Simulation summary

r2SCAN run on CsNaLiH3 (Cmcm) finished: electron mass (along b) = 0.45 m_e, electron mass (along c) = 0.51 m_e, electron mass (along a) = 0.55 m_e
r2SCAN+rVV10 run on Ba2BN2Br (R-3m) finished: electrons per atom (filled shells, Ba 5p) = 6.0, band centre from the valence band top (filled shells, Ba 5p) = -11.74 eV, electrons per atom (filled shells, B 2p) = 1.6, band centre from the valence band top (filled shells, B 2p) = -2.50 eV, electrons per atom (filled shells, N 2p) = 4.5, band centre from the valence band top (filled shells, N 2p) = -1.83 eV
r2SCAN+rVV10 run on C13H5Cl4N2S (P-1) finished: field gradient Vzz (S) = 18.9 ×10²¹ V/m², field gradient's asymmetry (S) = 0.51, quadrupole coupling size (S) = 31.7 MHz, highest NQR line (S) = 16.5 MHz
r2SCAN run on Ba2Mg4Zn3Ga (P-4m2) finished: mean Bader charge (Ba) = 1.17 e, mean Bader charge (Mg) = 1.22 e, mean Bader charge (Zn) = -1.83 e, mean Bader charge (Ga) = -1.74 e
r2SCAN run on LiHfPd6 (P4/mmm) finished: plasma frequency = 4.56 eV, rms Fermi velocity = 3.75 ×10⁵ m/s, resistivity times mean free path = 10.9 ×10⁻¹⁶ Ω m², lowest plasma frequency = 4.33 eV, highest plasma frequency = 4.67 eV, resistivity times mean free path along best axis = 10.7 ×10⁻¹⁶ Ω m²
r2SCAN run on CdSbS2Br (C2/m) finished: bulk over shear modulus = 1.71, longitudinal sound speed = 3.42 km/s, transverse sound speed = 1.96 km/s, mean sound speed = 2.18 km/s, Debye temperature = 221 K, minimum lattice thermal conductivity = 0.47 W/(m K)
r2SCAN+rVV10 run on NiV2Te5 (Cmcm) finished: mean Bader basin volume (Ni) = 13.5 Å³, mean Bader basin volume (V) = 11.1 Å³, mean Bader basin volume (Te) = 33.4 Å³
r2SCAN run on Zr5RuSb3 (P6_3/mcm) finished: permittivity at 633 nm (ε1) = 4.8, permittivity at 633 nm (ε2) = 24
r2SCAN run on K2NaCrH6 (Fm-3m) finished: electron density of states mass = 0.86 m_e, effective density of conduction states at 300 K = 2e+19 per cm³, distance to the next conduction band of its spin = 0.41 eV, hole density of states mass = 49 m_e, effective density of valence states at 300 K = 8.6e+21 per cm³, distance to the next valence band of its spin = 0.00 eV
r2SCAN run on MnAu3In (P2_1/m) finished: states at Fermi level with spin-orbit coupling = 0.32 per eV per atom
r2SCAN+U+rVV10 run on VH2Cl6 (C2) finished: electron density of states mass = 6.5 m_e, effective density of conduction states at 300 K = 4.2e+20 per cm³, distance to the next conduction band of its spin = 0.04 eV, distance to the conduction bottom of the other spin = 0.89 eV, hole mass = 7.4 m_e, hole density of states mass = 6.1 m_e
r2SCAN run on Pd6AuBi (P4/mmm) finished: states at Fermi level with spin-orbit coupling = 0.72 per eV per atom
r2SCAN run on Ba2ScO3Cl (P4/nmm) finished: electrons per atom (filled shells, Ba 5p) = 6.0, band centre from the valence band top (filled shells, Ba 5p) = -10.80 eV, electrons per atom (filled shells, Sc 3d) = 1.3, band centre from the valence band top (filled shells, Sc 3d) = -1.80 eV, electrons per atom (filled shells, O 2p) = 5.2, band centre from the valence band top (filled shells, O 2p) = -1.30 eV
r2SCAN run on Sc2FePtC (P4/mmm) finished: reflectance (450 nm) = 44 %, reflectance (550 nm) = 45 %, reflectance (633 nm) = 44 %, reflectance (650 nm) = 45 %
r2SCAN run on Y2AgAu6 (C2/m) finished: resistivity times mean free path along worst axis = 23.1 ×10⁻¹⁶ Ω m²
r2SCAN shifted to the HSE06 gap+SOC run on Sr3PbSe4 (Pmmm) finished: refractive index at long wavelengths = 2.60, electronic permittivity = 6.75, refractive index at 589 nm = 3.33, birefringence at long wavelengths = 0.265, birefringence at 589 nm = 1.436, onset of direct absorption at 1 per μm = 2.04 eV
r2SCAN run on BaCa2MgCu (P4/mmm) finished: states at the Fermi level per eV per atom of its element (Ba 5d) = 1.38, states at the Fermi level per eV per atom of its element (Ca 3d) = 0.45, states at the Fermi level per eV per atom of its element (Cu 3d) = 0.048
r2SCAN run on CaRh4In6 (I-42m) finished: unscreened plasma energy of free electrons = 2.86 eV, lowest plasmon = 11.18 eV, plasmonic quality −ε1/ε2 at 633 nm = 0.29, sunlight absorbed by an opaque piece = 41 %, daylight through a 10 nm film = 31 %, width of hyperbolic range = 0.00 eV
HSE06 run on Rb2LiPbF6 (R-3m) finished: calculated least direct gap = 2.78 eV, calculated band gap with spin-orbit coupling = 2.69 eV, calculated least direct gap with spin-orbit coupling = 2.78 eV
r2SCAN run on Pt2RhSn (P4/mmm) (remark: metallic, and in good metals electrons carry most of the heat) finished: electronic thermal conductivity by Wiedemann Franz at 300 K = 16 W/(m K), bulk over shear modulus = 2.44, longitudinal sound speed = 4.65 km/s, transverse sound speed = 2.39 km/s, mean sound speed = 2.68 km/s, Debye temperature = 318 K, minimum lattice thermal conductivity = 0.83 W/(m K)
HSE06 run on Tl3Ce3HfS8 (R-3m) finished: calculated band gap = 1.97 eV
r2SCAN run on PtCu5Zn6 (Cmmm) finished: wavelength (dip in reflectance) = 480 nm, reflectance (dip in reflectance) = 43 %
r2SCAN run on RhPd2Pt2 (R-3m) finished: sizes of spin moments (with spin-orbit coupling, Rh) = 0.98 μB, sizes of spin moments (with spin-orbit coupling, Pd) = 0.27 μB, sizes of spin moments (with spin-orbit coupling, Pt) = 0.34 μB, net spin moment (with spin-orbit coupling) = 2.13 μB per formula unit
r2SCAN run on La2ScMgO (P4/mmm) finished: reflectance (450 nm) = 52 %, reflectance (550 nm) = 57 %, reflectance (633 nm) = 60 %, reflectance (650 nm) = 59 %